DFT results

Formula & Space group & Method & Result \\
\hline
LaIr2Ge2 & P4/nmm & r²SCAN & real part of the dielectric constant at a wavelength of 633 nm 0.80; dielectric loss factor ε″ at 633 nm wavelength 17 \\
Sc4SiC2S & P-6m2 & r²SCAN & volume per atom 16.0 Å³/atom \\
ZnNi4O8 & R-3m & r²SCAN+U & VB1–VB2 splitting in the spin channel of the VBM 0.46 eV \\
monoclinic Ra$_2$AlCmO$_5$ & No. 11 & r²SCAN & energy above the convex hull 0.0 meV per atom; E$_{coh}$ 5.87 eV/atom; mass per unit volume 8.56 g/cm3; net magnetisation 0.00 μB per formula unit; formation enthalpy with spin-orbit coupling -3.145 eV/atom \\
Mn2AuC & P63/mmc & r²SCAN & net spin moment 0.00 μB per atom \\
tetragonal Ba$_2$AgO$_2$Cl$_2$ & No. 139 & r²SCAN & real part of the dielectric constant at a wavelength of 633 nm 3.5; dielectric loss factor ε″ at 633 nm wavelength 0.86 \\
orthorhombic Y$_2$Cu$_2$Ga & No. 65 & r²SCAN & ΔH$_f$ -0.42 eV/atom \\
orthorhombic Sc$_4$PtSnO & No. 63 & r²SCAN & 400–700 nm absorption cross section per volume of a sphere in water in the small-particle limit 17 μm²/μm³; 700–1350 nm absorption cross section per volume of a sphere in water in the small-particle limit 6.0 μm²/μm³ \\
monoclinic Ca$_4$Pd$_2$Ag & No. 8 & r²SCAN & Drude plasma energy ħΩ_p 2.90 eV; square root of the mean-square Fermi velocity 4.84 ×10⁵ m/s; interconnect figure of merit ρλ 30.9 ×10⁻¹⁶ Ω m²; lowest plasma frequency ω$_p$ 2.63 eV; max. plasma freq. 3.25 eV; electrical resistivity times electron mean free path (ρ·λ) for transport along the best axis 25.8 ×10⁻¹⁶ Ω m² \\
hexagonal CsPrS$_2$ & No. 194 & r²SCAN+rVV10 & single-crystal elastic constant C11 76.4 GPa; single-crystal elastic constant C12 27.7 GPa; single-crystal elastic constant C13 25.3 GPa; single-crystal elastic constant C33 77.4 GPa; single-crystal elastic constant C44 23.6 GPa \\
triclinic C$_2$H$_7$K$_2$NO$_{13}$V$_2$ & No. 2 & r²SCAN+U+rVV10 & Bader partial charge averaged over K sites 0.89 e; Bader partial charge averaged over V sites 2.24 e; Bader partial charge averaged over C sites 1.02 e; Bader partial charge averaged over O sites -0.78 e; Bader partial charge averaged over N sites -1.17 e; Bader partial charge averaged over H sites 0.43 e \\
tetragonal YZr$_2$Ga$_2$ & No. 127 & r²SCAN & bulk resistivity times mean free path along the axis where the product is largest 21.6 ×10⁻¹⁶ Ω m²; current spin polarization 43 % \\
monoclinic K$_5$NaO$_3$ & No. 12 & r²SCAN shifted to the HSE06 gap & refractive index n at 43° from [100] (λ = 589 nm) 1.81; refractive index n along [010] at λ = 589 nm 1.97; refractive index n for 589 nm light polarised at 25° to the c axis 1.99 \\
ZnCr2GeO6 & R3 & HSE & calculated E$_g$ 4.31 eV \\
Nb2Ni2Pt & P4/mbm & r²SCAN & real part of the dielectric constant at a wavelength of 633 nm 12; dielectric loss factor ε″ at 633 nm wavelength 22 \\
tetragonal HfRu$_4$Zn$_2$Ge & No. 123 & r²SCAN & magnitude of the Ru spin magnetic moment with spin-orbit coupling 0.27 Bohr magnetons; total spin moment M$_{spin}$ with spin–orbit coupling (SOC) 1.07 μB per formula unit \\